α-Ga₂O₃, C-for-O substitution (C_O), q = -1, S = 1/2, no electron-phonon scattering, defect density 1e20 cm⁻³, orientational average by PBEsol (partly with r2SCAN force constants) + T-matrix and Boltzmann transport (remark: the same calculation in r2SCAN missed its lab check on dopants that give free carriers; leaves out scattering by the defect's spin or reorientation; the change in the bonds probably reaches beyond the atoms calculated) -> κ_L (300 K, defect mass perturbation only) 15.2 W/m·K
ZnInGaO₄ in R3m, no. 160, Pb-for-Ga substitution (Pb_Ga), orientationally averaged, ordered configuration, 1×10²⁰ cm⁻³ defects in the +1 charge state, without scattering by free carriers by r2SCAN + T-matrix and Boltzmann transport (remark: this method missed its lab check on dopants that give free carriers; the real, disordered material conducts heat much less well) -> κ_L (300 K, defect mass perturbation only) 19.9 W/m·K
wurtzite AlN in P63mc, interstitial Pt, neutral, averaged over directions by r2SCAN + T-matrix and Boltzmann transport (remark: this method missed its lab check) -> lattice thermal conductivity (LTC) with 1 × 10^17 defects/cm^3 at T = 300 K 338 W/m·K, lattice thermal conductivity κ_L (300 K, 1e18 defects/cm³) 309 W/m·K, phononic thermal conductivity at 300 K with 1 × 10¹⁹ defects per cubic centimetre 214 W/m·K, k_ph (300 K, defect conc. 1e20 cm⁻³) 75.5 W/m·K
bixbyite In₂O₃ in Ia3̄, no. 206, B-for-O substitution (B_O), 1×10²⁰ cm⁻³ defects in the +5 charge state, B displaced on relaxation into an interstitial–vacancy-like pair, without phonon–carrier scattering by HSE06 (partly with r2SCAN force constants) + T-matrix and Boltzmann transport (remark: the same calculation in r2SCAN missed its lab check on dopants that give free carriers; the defect's scattering is probably a little low) -> lattice thermal conductivity κ_L at 300 K including only the force-constant perturbation of the defect 8.39 W/m·K
3C-SiC in F-43m, Re on Si's site, charge +1, 2 unpaired electrons, no free-carrier scattering by r2SCAN + T-matrix and Boltzmann transport (remark: this method missed its lab check on dopants that give free carriers; the defect's scattering is probably a little low; leaves out scattering by the defect's spin or reorientation; rough, as it's largely extrapolated to long waves) -> lattice thermal conductivity at 300 K for a defect concentration of 1 × 10²¹ cm⁻³ 47.5 W/m·K